| formula | case | functional | remark | gallium-71 quadrupolar coupling C_Q [MHz] |
|---|---|---|---|---|
| InGaZnO₄ (amorphous, low density, 5.24 g/cm³) | Ga atom (bonded to 4 O; 3.48 Å from the defect) at interstitial H (charge +1; as a hydroxyl; nearest metals Ga at 2.4 Å, Ga at 2.5 Å, Ga at 2.5 Å, Ga at 2.6 Å and Zn at 2.8 Å) | HSE06 on r2SCAN geometries | such values missed their lab check; a learned potential made the glass; the sign means little, as η is near 1 | -20.3 |